SnCdNa2 (P63/mmc), r2SCAN structure by LAK (remark: its Fermi surface is small, so slight doping could change this greatly) -> specific Sharvin conductance, (0001) plane 0.00897 ×10¹⁵ S/m², specific Sharvin conductance, (10-10) plane 0.0251 ×10¹⁵ S/m², specific Sharvin conductance, (11-20) plane 0.0251 ×10¹⁵ S/m², specific Sharvin conductance, (10-11) plane 0.0236 ×10¹⁵ S/m²
InPd2Y2 (P4/mbm), r2SCAN structure by r2SCAN -> specific Sharvin conductance, (001) plane 0.420 ×10¹⁵ S/m², specific Sharvin conductance, (100) plane 0.334 ×10¹⁵ S/m², specific Sharvin conductance, (110) plane 0.337 ×10¹⁵ S/m², specific Sharvin conductance, (101) plane 0.434 ×10¹⁵ S/m², specific Sharvin conductance, (111) plane 0.436 ×10¹⁵ S/m²
Ru2NbAl (Fm-3m) by r²SCAN with spin–orbit coupling (remark: not checked against measurements; it has a gap in HSE06, so may be no metal) -> specific Sharvin conductance, (001) plane 0.0315 ×10¹⁵ S/m², specific Sharvin conductance, (110) plane 0.0335 ×10¹⁵ S/m², specific Sharvin conductance, (111) plane 0.0349 ×10¹⁵ S/m², orientation-averaged ballistic conductance per unit area 0.0335 ×10¹⁵ S/m²
Cu4La5P4O4Cl2 (I4/mmm), r2SCAN structure by PBEsol -> specific Sharvin conductance, (001) plane 0.00176 ×10¹⁵ S/m², specific Sharvin conductance, (100) plane 0.199 ×10¹⁵ S/m², specific Sharvin conductance, (110) plane 0.175 ×10¹⁵ S/m², specific Sharvin conductance, (101) plane 0.199 ×10¹⁵ S/m², specific Sharvin conductance, (111) plane 0.174 ×10¹⁵ S/m²